Calculated properties

LDA predicts that the (010) face of ordered W₀.₂Mo₀.₈ [Fmmm] (film 6.6 angstroms in thickness) has an average DOS within approximately ±0.2 eV of the Fermi level of 0.898 states/eV per atom.
PBE gives the (010) face of CdSbS₂Br [C2/m] (film 7.8 angstroms in thickness) an E_vac − E_VBM of 6.1 eV.
PBE+D3(BJ) gives a Sn dopant on a Hf site (Sn_Hf) (site 2 of 2) in Hf₂ZrSe₃Te₃ [P3m1] (substituted fraction x = 1/8) an a of 3.830 Å, a unit cell dimension c of 19.13 Å, an average of the 6 shortest interatomic distances from the doping site of 2.848 Å and a relative change in mean atomic volume of 1.720 %.
LAK predicts that the (110) face of niobium(III) nitride (NbN) [I4₁md] (film 7.1 angstroms in thickness) has a theoretical smallest valence-to-conduction band gap at the same k-point of 0.178 eV.